DFT results

Cr incorporated on the Sc sublattice (Cr$_{\mathrm{Sc}}$) in ScGa$_7$N$_8$ (Cm) was studied in the study of a defect in HSE06 (with r²SCAN's lattice and size correction), where its defect's donor level by HSE06, below the conduction-band bottom equals 0.88 eV and its defect's deepest level by HSE06, from the nearer band edge equals 0.88 eV.